DFT results

With r2SCAN molecular dynamics, we obtain for one impact of a neutral 15 eV Ar atom on surface obtained by adding 10.2 Cl atoms per nm² to pristine Si(100) with tilted dimers in p(2×2) order (incident along the normal, aimed at a point 0.1 Å from the highest Si atom, on a line that passes 1.85 Å from Cl 1.0 Å above the top and 0.10 Å from Si at the top, slab at 0 K, depths below the host's highest atom, negative above it) (remark: one trajectory, not a mean) a depth of the impinging particle after 1.3 fs of simulation time of -4.22 Å, a depth of the impinging particle after 8.9 fs of simulation time of -3.57 Å, a depth of the impinging particle after 16.7 fs of simulation time of -2.92 Å, a depth of the impinging particle after 24.9 fs of simulation time of -2.28 Å, a depth of the impinging particle after 35.9 fs of simulation time of -1.69 Å and a depth of the impinging particle after 38.4 fs of simulation time of -1.62 Å. Calculations on the band of the symmetric Si-C stretch of CH3 bonded to Si (one mode per cell) at the reacting site after the step O-H* + SiMe3(NMe2) → O-SiMe3* + HNMe2 on TiN(111), with a full layer of O in the places of the next N, and H on one O in three (0.9 nm² cell) with r2SCAN+rVV10 (remark: an idealized termination; the product may have lower forms) yield an avg. bond length (stretching bonds) of 1.861 Å and a Cartesian interatomic force constant along the bond of 14.9 eV/Å².